Computed values

| formula | symmetry | functional | result |
|---|---|---|---|
| AsScTeY | R3m | GGA-PBEsol | V/N 24.0 Å³/atom |
| PtSe4Ta2Te2 | C2/m | r2SCAN+rVV10 | enthalpy of formation -0.65 eV atom⁻¹ |